Simulation summary

Mo3Pt2Cu3 [R32] | SCAN | density of states within about 0.2 eV of the Fermi level: 0.514 states/eV per atom
InS [Pnnm], sheared by +4.5% between the [010] and [001] axes | MACE-MPA-0 (machine-learned potential) | energy relative to the unstrained cell: 2.595 meV/atom | shear stress: 0.736 GPa